According to DD-RSH-CAM, Lu(Sr) in SrH4N2 (space group #70) (1 of 4 replaced) (remark: doubtful) has a net spin magnetisation per cell of 0.250 μ_B and a largest atomic spin magnetic moment of 0.006 μ_B. At the BEEF-vdW level, P(Se) in Rb2ZnGeSe4 (space group #121) (1 of 16 replaced) shows a net spin magnetisation per cell of 0.998 μ_B and a largest atomic spin magnetic moment of 0.334 μ_B. According to optB88-vdW, a neutral Mg vacancy in Mg2Ga3AlO8 (space group C2/m) (28-atom cell) has a net spin magnetisation per cell of 2 μ_B and a largest atomic spin magnetic moment of 0.327 μ_B. At the PBEsol+SOC level, Vac(Te)^{0} (8-fold site) in cerium ditelluride (space group #129) (supercell of 24 atoms) (remark: doubtful) shows a net spin magnetisation per cell of 5.113 μ_B.